## interstitial H near the a-ZrO<sub>2</sub>/a-Al<sub>2</sub>O<sub>3</sub> interface, site in a-Al<sub>2</sub>O<sub>3</sub> at 4.7 Å from interface no. 2, bound to 1 O in the +1 state and to 2 Al in the -1 state
HISS results
remark: one site in one model; shallow levels aren't counted; its depth differs with its charge
stable charge with the Fermi level at the VBM of amorphous ZrO2: 1 e
stable charge with the Fermi level at the CBM of amorphous ZrO2: -1 e